Simulation summary

| Compound | Symmetry | System | Theory | Remark | Result |
|---|---|---|---|---|---|
| Sc4Ru3Co | I4/mmm | (100) surface, 8.9 Å film | DFT-PBEsol | - | work function Φ 4.05 eV |
| CaTi2O4-type magnesium aluminate | - | point defect Mn_Mg, 1 in every 6 substituted | DFT-PBEsol | doubtful: two programs disagree under PBEsol | substitution energy E_sub 3.30 eV |
| CsLiMgS2 | C2/m | point defect P_S (5-fold site), 1 in every 12 substituted | PBEsol+D3(BJ) | doubtful: it includes the strain energy of another functional's geometry | substitution energy E_sub 3.62 eV |
| ordered AgGaTe0.5Se1.5 | Fmm2 | - | DFT-r2SCAN | - | average nearest-neighbor distance around Se (CN = 4) 2.545 Å |
| ordered Hg0.5Zn0.5S0.25Te0.75 | Cm | - | DFT-HSE06 | - | ΔE_f -0.44 eV/atom |
| ZrHgS2 | R-3m | (11-20) surface, 5.4 Å film | DFT-HSE06 | - | mean NN distance 2.701 Å; film thickness t from the outermost nuclear positions 3.899 Å; separation of the closest pair of atoms 2.384 Å |
| Cs2BaI4 | C2/m | (0 1 0) surface, 7.6-Å-thick slab | DFT-HSE06 | - | calculated direct band gap 4.042 eV |
| Mg3ZnIn | C2/m | (0 0 1) surface, 9.3-Å-thick slab | DFT-r2SCAN | - | electronic DOS in a window of about ±0.2 eV centered on the Fermi energy 0.378 states/eV per atom |